Simulation summary

With rev-vdW-DF2, we obtain for Ni-terminated δ-Ni2Si(100) with Nb substituted for one first-layer Ni atom (axes b < a < c) (remark: this method missed its lab check on pure metals) a segregation energy ΔE_seg referenced to a like site 4.4 Å beneath the surface (negative values favour this site) of 0.26 eV.
Calculations on gaseous Hf(OtBu)2 (name: bis(tert-butoxo)hafnium) with G0W0@ωB97X-D3(BJ)//ωB97X-D3(BJ) (remark: not checked against measurements) yield a binding energy of occupied level 7 counted down from the HOMO, degenerate levels counted once of 13.6 eV, a binding energy of occupied level 8 counted down from the HOMO, degenerate levels counted once of 14.1 eV, a binding energy of occupied level 9 counted down from the HOMO, degenerate levels counted once of 15.5 eV, a binding energy of occupied level 10 counted down from the HOMO, degenerate levels counted once of 15.8 eV, a binding energy of occupied level 11 counted down from the HOMO, degenerate levels counted once of 16.2 eV and a binding energy of occupied level 12 counted down from the HOMO, degenerate levels counted once of 18.2 eV.
Calculations on P_Si + H near the Al2O3/Si(001) interface (3.2 Å into the Si from interface 1, the upper (001) face of Si against Al2O3) with HISS (remark: one site in one model; the passivant doesn't stay bonded at the defect; the same calculation in HSE06 missed its lab check) yield an E(+2/0) − EV, with EV of Si of 0.27 eV.
With RPBE on r²SCAN geometries, we obtain for palladium impurity atoms dissolved in HfC [Fm-3m, #225] (rich limits set by the pure elements or spontaneous vacancies, ignoring other compounds) (remark: the same calculation in r2SCAN missed its lab check; this route is in doubt) a Hf-rich equilibrium activation enthalpy of diffusion via V_Hf, with its most stable site as the zero of energy of 12.25 eV and an equilibrium activation energy Q for diffusion via Hf vacancies in the C-rich limit, measured from its lowest-energy site of 9.45 eV.
Calculations on an O atom (bonded to 1 In and 3 Zn; 2.91 Å from the defect) at an O vacancy holding two H (charge 0; as two H on metals; the missing O was bonded to 4 In; nearest metals In at 2.2 Å, In at 2.3 Å, In at 2.4 Å, In at 2.8 Å and Zn at 3.0 Å) in a-InGaZnO (In:Ga:Zn = 2:1:3) with r2SCAN meta-GGA (remark: such values missed their lab check; a learned potential made the glass) yield a ¹⁷O C_Q of -2.06 MHz and an electric field gradient asymmetry parameter of 0.62.
Calculations on the aqueous cleavage of the Si-Si bond of Si(OH)3-SiH2BH3⁻ (a cluster model of boron-doped silicon) by water (3 further explicit waters, in pure water, associative path) with PBE0-D3(BJ)/SMD//B3LYP-D4 (remark: this method missed its lab check) yield an overall free-energy barrier ΔG‡ (25 °C, largest climb from the reactants or any earlier minimum) of 150.2 kJ/mol and a log₁₀(k_TST/s⁻¹) per bond (pure H₂O, 25 °C) of -13.5.
With ωB97M-V/C-PCM//B3LYP-D4, we obtain for the Si–O bond-breaking reaction of H3PO4 with the gallium silicate cluster SiF3-OGa(OH)2(H2O) in water (3 further explicit waters, etchant at 1 mol/L, associative path) (remark: this method missed its lab check; the metal has fewer neighbors than in many solids, so may react far more easily than its film; the metal may hold too few waters; forms with a further bridge, which can be much lower, were left out) an overall free-energy barrier ΔG‡ (25 °C, largest climb from the reactants or any earlier minimum) of 47.8 kJ/mol and a log10(k_Eyring/s⁻¹) per bond at 25 °C with 1 mol/L etchant of 4.4.
With rev-vdW-DF2, we obtain for HfCp(NH)Cl adsorbed on Hf/N-terminated HfN(100) a nearest-neighbour Hf_ads–N_surf distance of 2.21 angstrom, a shortest hafnium-hafnium bond from adsorbate to surface of 3.08 angstrom, a nearest-neighbour Cl_ads–Hf_surf distance of 2.62 angstrom, a nearest-neighbour N_ads–Hf_surf distance of 2.09 angstrom, a max. Hf-C bond length (adsorbate) of 2.53 angstrom and a longest C–C bond in the adsorbed species of 1.44 angstrom.
With LAK on r²SCAN geometries, we obtain for an O atom (bonded to 3 In and 1 Ga at 1.88 to 2.28 Å) in a-In-Ga-O (cation ratio In:Ga = 2:1) (defect-free, quenched sample 4) (remark: such values missed their lab check; a learned potential made the glass) a ¹⁷O C_Q of -2.68 MHz.
With RPBE on r²SCAN geometries, we obtain for K diffusing by the vacancy mechanism in Ru2Al3 [I4/mmm, #139] (on Al's site, paired with a vacancy of Al) (remark: not checked against measurements) a solute–vacancy binding energy (positive = attractive) of 1.02 eV.
With r²SCAN+rVV10, we obtain for a C atom (bonded to 4 C; one of 2 alike) of intact adsorbed 2,2,6,6-tetramethyl-3,5-heptanedione (enol) on Mo(110) (clean surface) (coverage 0.65 per nm²) a minimum bond distance r_min(C–C) of 1.53 angstrom, a longest C–C bond length of 1.54 angstrom and a z coordinate relative to the highest non-hydrogen atom of the slab without adsorbate of 3.4 angstrom.
Calculations on the ligand transfer F* + SiCl3(CH3) → Cl* + SiFCl2(CH3), which hands Cl to a top La atom (originally bonded to 9 F) on LaF3 surface with (0001) orientation (1.33 nm² cell) with r²SCAN+rVV10 (remark: other bonds change too) yield a zero-point correction to the activation barrier from the adsorbed state of -0.01 eV, a ΔZPE‡ (separated reactants → TS) of 0.03 eV, a zero-point energy correction to the pre-reaction adsorption energy of 0.04 eV and a change in zero-point energy from the separated reactants to the separated products of 0.01 eV.
With LAK on r²SCAN geometries, we obtain for a Ga atom (bonded to 5 O; 3.74 Å from the defect) at interstitial H (charge -1; as H on metal; nearest metals Ga at 1.6 Å, Ga at 2.7 Å, Zn at 2.7 Å, Zn at 3.0 Å and Zn at 3.3 Å) in amorphous In-Ga-Zn oxide (In:Ga:Zn = 1:2:1) (remark: such values missed their lab check; a learned potential made the glass; usually not the lowest form at this charge) a ⁷¹Ga quadrupole coupling constant (C_Q) of 17.7 MHz.
With r2SCAN meta-GGA, we obtain for diffusion of the Hf_Ga-V_Ga complex in zinc-blende GaAs (path: the lowest for long-range travel, charge -2) (remark: a rival form or path lies close; this method missed its lab check) a diffusion barrier at -1.5% volume change under isotropic (hydrostatic) strain of 1.940 eV, a diffusion barrier at +1.5% volume change under isotropic (hydrostatic) strain of 1.914 eV, a migration energy at -2% biaxial strain in the (001) plane for the most favorable orientation of 1.854 eV, a migration energy at +2% biaxial strain in the (001) plane for the most favorable orientation of 1.802 eV, a minimum hopping barrier among orientations at ε = -1% under uniaxial stress σ ∥ [110] of 1.900 eV and a minimum hopping barrier among orientations at ε = +1% under uniaxial stress σ ∥ [110] of 1.896 eV.
Calculations on an ordered monolayer of the thiol C11H25NS (R-SH → RS* + ½ H2, R = 11-aminoundecyl) on unmodified iridium (111) (4.49 molecules per nm², 2 per cell) with r²SCAN+rVV10 on rev-vdW-DF2 geometries (remark: this kind of calculation missed its lab check; such changes were mostly too negative) yield an overlayer-induced change in work function ΔW of -2.35 eV.
With r2SCAN meta-GGA, we obtain for an H on metal at an O vacancy holding one H (charge -1; with two electrons trapped on metals) in a-InGaZnO4 obtained at a quenching rate of 3 K ps⁻¹ (remark: such values missed their lab check, which had only other elements; a learned potential made the glass; some sites may ionize in a larger cell; some sites include a lasting rearrangement of the glass; most sites are probably less stable than at charge +1) a mean abs(C_Q) for ²H over 29 sites of 0.062 MHz, a magnitude of the ²H NQCC C_Q, lowest of 29 sites of 0.030 MHz, a ²H nuclear quadrupole coupling constant C_Q (absolute value, maximum over 29 sites) of 0.101 MHz, a 1σ spread in the magnitude of C_Q(²H) across 29 sites of 0.017 MHz, an average absolute quadrupolar coupling constant C_Q of H-2, 4 sites bonded to 1 Ga of 0.085 MHz and an average of abs(C_Q) for hydrogen-2 over the 5 sites where it is bound to 1 Ga and 1 Zn of 0.076 MHz.